We ran ωB97M-V/SMD//B3LYP-D4 on the aqueous oxidation of the Si-Ge bond of Si(GeH3)(OH)2-GeH3 (a cluster model of SiGe) by H2O2 (1 further explicit water, etchant at 1 mol/L, multistep oxidation) (remark: this method missed its lab check; ωB97M-V's barriers for Ge and SiGe are far above those from measured etch rates) and found that its gas-phase electronic energy component of the Gibbs free energy of activation at 25 °C is 54.5 kJ mol⁻¹, its implicit solvation contribution to the free energy barrier at 25 °C is -4.5 kJ mol⁻¹, its zero-point energy contribution to the Gibbs free energy of activation at 25 °C is 1.4 kJ mol⁻¹, its thermal enthalpy contribution to the Gibbs free energy of activation at 25 °C is -4.2 kJ mol⁻¹ and its entropic component of the activation free energy (−TΔS, 25 °C) is 58.3 kJ mol⁻¹.
We ran ωB97M-V/SMD//B3LYP-D4 on the aqueous cleavage of the Si-N bond of Si(NH2)3-NH2 (a cluster model of silicon nitride) by water (1 further explicit water, in pure water, associative path) (remark: this method missed its lab check; ωB97M-V's Si-N barriers are far below those from measured etch rates) and found that its gas-phase electronic energy component of the Gibbs free energy of activation at 25 °C is 58.2 kJ mol⁻¹, its implicit solvation contribution to the free energy barrier at 25 °C is -13.9 kJ mol⁻¹, its zero-point energy contribution to the Gibbs free energy of activation at 25 °C is 6.5 kJ mol⁻¹, its thermal enthalpy contribution to the Gibbs free energy of activation at 25 °C is -4.6 kJ mol⁻¹ and its entropic component of the activation free energy (−TΔS, 25 °C) is 43.5 kJ mol⁻¹.
We ran ωB97M-V/SMD//B3LYP-D4 on attack by H2O2, with retention of its O–O bond, that ruptures the Sn–O bond of a Sn(OH)-OSnOH cluster representing SnO in aqueous medium (extra explicit waters: 3, etchant: 1 M, path: new group binds to the metal first) (remark: this method missed its lab check; the metal has fewer neighbors than in many solids, so may react far more easily than its film; the metal may hold too few waters; ωB97M-V's barriers on metals are below measured ones; forms with a further bridge, which can be much lower, were left out) and found that its gas-phase electronic energy component of the Gibbs free energy of activation at 25 °C is 29.4 kJ mol⁻¹, its implicit solvation contribution to the free energy barrier at 25 °C is 11.1 kJ mol⁻¹, its zero-point energy contribution to the Gibbs free energy of activation at 25 °C is -6.2 kJ mol⁻¹, its thermal enthalpy contribution to the Gibbs free energy of activation at 25 °C is -3.8 kJ mol⁻¹ and its entropic component of the activation free energy (−TΔS, 25 °C) is 7.6 kJ mol⁻¹.
When the aqueous cleavage of the In-O bond of In(OH)2(H2O)-OSn(OH)3 (a cluster model of an oxide of In, Ga, Zn or Sn, such as IGZO or ITO) by oxalic acid (extra explicit waters: 3, etchant: 1 M, path: new group binds to the metal first) is calculated with ωB97M-V/SMD//B3LYP-D4 (remark: this method missed its lab check; a lower path may exist; the metal has fewer neighbors than in many solids, so may react far more easily than its film; the metal may hold too few waters; ωB97M-V's barriers on metals are below measured ones; forms with a further bridge, which can be much lower, were left out), the gas-phase electronic energy component of the Gibbs free energy of activation at 25 °C is -41.2 kJ mol⁻¹, the implicit solvation contribution to the free energy barrier at 25 °C is 176.4 kJ mol⁻¹, the zero-point energy contribution to the Gibbs free energy of activation at 25 °C is -1.4 kJ mol⁻¹ and the thermal enthalpy contribution to the Gibbs free energy of activation at 25 °C is -0.3 kJ mol⁻¹.